Calculated properties

Within DFT-PBEsol, the (100) facet of sodium nitrite (NaNO2) [Imm2, orthorhombic] (5.3 Å thick layer) is found to have a CBM depth below vacuum of 3.03 eV. Within DFT-PBEsol, the (100) facet of TiGaSb [Fdd2, orthorhombic] (3.9 Å thick layer) is found to have an average nearest-neighbor distance of 2.608 Å, a slab thickness d between the centres of the outermost atoms of 3.299 Å and a separation of the closest pair of atoms of 2.488 Å.